First-principles data

At the r2SCAN shifted to the HSE06 gap level, La₂Ti₂O₅Se₂ (C2/m) shows a refractive index at long wavelengths of 2.48, an electronic permittivity of 6.15, a refractive index at 589 nm of 2.69, a birefringence at long wavelengths of 0.171, a birefringence at 589 nm of 0.313 and an onset of direct absorption at 1 per μm of 2.03 eV. According to r2SCAN shifted to the HSE06 gap, Na₄ThW₄O₁₆ (I4₁/a) has a refractive index at long wavelengths of 1.82, an electronic permittivity of 3.31, a refractive index at 589 nm of 1.85, a birefringence at long wavelengths of 0.009, a birefringence at 589 nm of 0.009 and a Abbe number of 38. At the r2SCAN+rVV10 shifted to the HSE06 gap level, Sr₂EuSbBr₃ (P4/mmm) shows a refractive index at long wavelengths of 2.11, an electronic permittivity of 4.46, a refractive index at 589 nm of 2.31, a birefringence at long wavelengths of 0.082, a birefringence at 589 nm of 0.153 and an onset of direct absorption at 1 per μm of 1.84 eV. Experiment gives Mg3Si2O5(OH)4 (chrysotile) a refractive index of 1.55 (at 589 nm). Experiment gives Mg3Si2O5(OH)4 (serpentine) a size of the birefringence of 0.013 (at 589 nm). At the r2SCAN+rVV10 shifted to the HSE06 gap level, lizardite Mg₃Si₂O₅(OH)₄ (P6₃cm) shows a refractive index at long wavelengths of 1.54, an electronic permittivity of 2.38, a refractive index at 589 nm of 1.55, a birefringence at long wavelengths of 0.029, a birefringence at 589 nm of 0.029 and a Abbe number of 82. At the r2SCAN+U shifted to the HSE06 gap level, Ba2Co9O14 (R-3) shows a refractive index at long wavelengths of 2.34, an electronic permittivity of 5.47, a refractive index at 589 nm of 2.48, a birefringence at long wavelengths of 0.007, a birefringence at 589 nm of 0.009 and a Abbe number of 11. According to r2SCAN shifted to the HSE06 gap, Ac₂(CN₂)NI (Cmmm) has a refractive index at long wavelengths of 2.21, an electronic permittivity of 4.88, a refractive index at 589 nm of 2.29, a birefringence at long wavelengths of 0.105, a birefringence at 589 nm of 0.095 and an onset of direct absorption at 1 per μm of 3.28 eV. At the r2SCAN shifted to the HSE06 gap level, KZn(HSO₄)(SO₄)·2H₂O (P1) shows a refractive index at long wavelengths of 1.55, an electronic permittivity of 2.41, a refractive index at 589 nm of 1.56, a birefringence at long wavelengths of 0.026, a birefringence at 589 nm of 0.027 and a Abbe number of 84. At the r2SCAN shifted to the HSE06 gap+SOC level, Cs₂HgTe (Fm3̄m) shows a refractive index at long wavelengths of 2.43, an electronic permittivity of 5.91, a refractive index at 589 nm of 3.09, an onset of direct absorption at 1 per μm of 2.33 eV, a calculated onset above band gap of 0.14 eV and an onset of direct absorption at 10 per μm of 2.36 eV. At the r2SCAN+rVV10 shifted to the HSE06 gap level, C9H12N2O6 (P1) shows a refractive index at long wavelengths of 1.69, an electronic permittivity of 2.84, a refractive index at 589 nm of 1.71, a birefringence at long wavelengths of 0.233, a birefringence at 589 nm of 0.258 and a Abbe number of 33. According to r2SCAN shifted to the HSE06 gap, BaCuGaF₆ (C2) has a refractive index at long wavelengths of 1.51, an electronic permittivity of 2.27, a refractive index at 589 nm of 1.52, a birefringence at long wavelengths of 0.025, a birefringence at 589 nm of 0.031 and a Abbe number of 46. At the r2SCAN shifted to the HSE06 gap level, Li4YOsO6 (C2) shows a refractive index at long wavelengths of 2.02, an electronic permittivity of 4.07, a refractive index at 589 nm of 2.09, a birefringence at long wavelengths of 0.070, a birefringence at 589 nm of 0.077 and a Abbe number of 16. According to r2SCAN+rVV10 shifted to the HSE06 gap, Ca₂SnSe₃ (P3̄m1) has a refractive index at long wavelengths of 2.77, an electronic permittivity of 7.67, a refractive index at 589 nm of 3.10, a birefringence at long wavelengths of 0.016, a birefringence at 589 nm of 0.021 and an onset of direct absorption at 1 per μm of 2.30 eV. According to r2SCAN+U shifted to the HSE06 gap, Na₂AgMnF₈ (Cmmm) has a refractive index at long wavelengths of 1.60, an electronic permittivity of 2.55, a refractive index at 589 nm of 1.64, a birefringence at long wavelengths of 0.185, a birefringence at 589 nm of 0.249 and a Abbe number of 12. According to r2SCAN+rVV10 shifted to the HSE06 gap, CuC₃N₃H₄Cl (P1̄) has a refractive index at long wavelengths of 1.80, an electronic permittivity of 3.25, a refractive index at 589 nm of 1.85, a birefringence at long wavelengths of 0.283, a birefringence at 589 nm of 0.319 and a Abbe number of 25. According to r2SCAN shifted to the HSE06 gap, Rb₂Tl₃NpO₆ (C2/m) has a refractive index at long wavelengths of 2.13, an electronic permittivity of 4.52, a refractive index at 589 nm of 2.22, a birefringence at long wavelengths of 0.086, a birefringence at 589 nm of 0.093 and an onset of direct absorption at 1 per μm of 3.18 eV. According to r2SCAN shifted to the HSE06 gap, ZnAlCrS4 (Imma) has a refractive index at long wavelengths of 2.57, an electronic permittivity of 6.63, a refractive index at 589 nm of 2.75, a birefringence at long wavelengths of 0.041, a birefringence at 589 nm of 0.045 and an onset of direct absorption at 1 per μm of 2.90 eV.